[PBEsol] Hf-Zr-Pt-Au compound Hf₂Zr₂PtAu₃ (I4mm): E_form = -0.65 eV per atom
[PBEsol+D3] Cs₂SnCl₂I₂ (I4/mmm), (1 0 0) facet, 8.3 Å film: electron affinity (EA) = 2.82 eV
[SOGGA] copper aluminum fluoride (CuAlF₆) (R3̄), (112̄0) facet, 4.8 Å film: magnetic moment per atom = 0.00 μ_B/atom
[OFR2] hafnium zirconium nitride (Hf₆ZrN₇) (C2/m), O(N) (site 3 of 4), 1 in 21: D(E) averaged from about 0.4 eV below to about 0.4 eV above EF = 0.311 states/eV per atom
[BLYP] La8Ag2Al (C2/m) (remark: doubtful: it includes the strain energy of another functional's geometry): E_form = -0.15 eV per atom
[r2SCAN+SOC] Sr2Rh3PtGa4 (P-4m2), Sn substituting for Ga (site 2 of 3), 1 in 16 (remark: doubtful: it includes the strain energy of another functional's geometry): substitution energy = 0.31 eV
[r2SCAN+SOC] sodium thorium silver selenide (Na₂ThAg₂Se₄) (C2/m): calculated electronic band gap = 1.60 eV
[PBEsol] chromium tantalum niobium carbide (Cr₂TaNbC₄) (R3̄m) (remark: without LO-TO splitting): highest-frequency Γ mode without LO–TO splitting = 695 cm⁻¹